formula; symmetry; functional; remark; mean electron effective mass [electron masses]
CaCdZn₅Se₇; R3m; r2SCAN meta-GGA; -; 0.14
NaLiSn2I6; R3; DFT-LDA; -; 0.51
SbGa3Se4TeS; Cm; r2SCAN+SOC; -; 0.48
Sr2Sc3InO8; Cm; r2SCAN meta-GGA; -; 1.04
BaAu2O2; I41/amd; r2SCAN meta-GGA; -; 0.34
CsLiCdSe₂; I4̄m2; r2SCAN meta-GGA; -; 0.22
Mg₃ZnGe₂O₈; P3̄m1; SCAN+rVV10; -; 0.34
Ag₂SiS₃; Cc; DFT (PBEsol); -; 0.19
Cs₂AuCl; R3m; SCAN+rVV10; -; 0.44
Mg2ZnCd3S2Se4; P1; r2SCAN+SOC; -; 0.18
Ga₃AlP₃Sb; R3m; DFT (PBEsol); -; 0.13
lanthanum lutetium oxide; P6₃/mmc; r2SCAN+rVV10; -; 0.44
Pb₂CdSnS₄; R3m; optB88-vdW; -; 0.18
Al₂TaNbO₈; Immm; r2SCAN meta-GGA; -; 0.94
ZnMn₃Te₄; R3m; HSE06 hybrid DFT; not the ground state; 0.13
Zn₄Pb₂Se₄TeS; Cm; HSE06 hybrid DFT; -; 0.47